Simulation summary

hydroxylated monoclinic HfO2(001) slab carrying 7.6 bridging OH groups per square nanometer, band of the antisymmetric Mo-O stretch of O bonded to two Hf and Mo (mixed with the skeletal bend at Hf bonded to seven O; skeletal bend at Mo bonded to five O; the higher in wavenumber of 2 such; one mode per cell) at the reacting site after the step O-H* + O-MoO2Cl* → (O)2MoO2* + HCl (earlier: MoO2Cl2 binds at O-H and loses Cl as HCl), computational cell 1.1 nm² in area by r2SCAN+rVV10 (remark: not checked against measurements; the product may have lower forms; less sure, as it couples to atoms that were held) => infrared intensity per cell for polarization perpendicular to the surface 6.7 km/mol
α-cristobalite SiO2(101) surface with 4.9 single silanol groups per nm², band of the bend of OH bonded to Si (the lower in wavenumber of 2 such; 3 modes per cell) at the reacting site after the step In-O-H* + HfCl4 → In-O-HfCl3* + HCl (earlier: InMe3 binds at O-H and loses Me as CH4, then H2O replaces the grafted group's Me with OH, releasing CH4 (twice)), computational cell 1.6 nm² in area by rev-vdW-DF2 (remark: not checked against measurements; the product may have lower forms) => infrared intensity per cell for polarization perpendicular to the surface 220 km/mol
fully passivated Si(100)-2×1 with one NH2 on each dimer atom along one side of the row and one H on each along the other, band of the antisymmetric N-H stretch of NH2 bonded to Si (3 modes per cell) at the reacting site before the step N-H* + SiMe3(NMe2) → N-SiMe3* + HNMe2, computational cell 1.2 nm² in area by PBEsol (remark: not checked against measurements) => infrared intensity per cell for polarization perpendicular to the surface 2.4 km/mol
(0001) face of beta-Si3N4 carrying 6.0 NH2 sites and 6.0 NH sites per nm², band of the skeletal bend at C bonded to three C and Hf (mixed with the skeletal bend at CH bonded to two C and Hf; the lower in wavenumber of 2 such; 4 modes per cell) at the reacting site after the step N-H* + Hf(MeCp)2Me(OMe) → N-Hf(MeCp)2(OMe)* + CH4, computational cell 1.5 nm² in area by rev-vdW-DF2 (remark: not checked against measurements; the product may have lower forms; less sure, as it couples to atoms that were held) => infrared intensity per cell for polarization perpendicular to the surface 2.0 km/mol